m-zirconium(IV) oxide, (Ge_Zr–Hf_Zr) defect complex, charge +1, spin 1/2, about C1 symmetry, nucleus: Zr with 7 O at 2.03 to 2.22 Å, 2.22 Å from the atom with the most spin
functional: HSE06
remark: the isotropic part is numerically unsure by about 3 MHz; the isotropic part lacks core polarization
⁹¹Zr isotropic hyperfine coupling constant: 9.18 MHz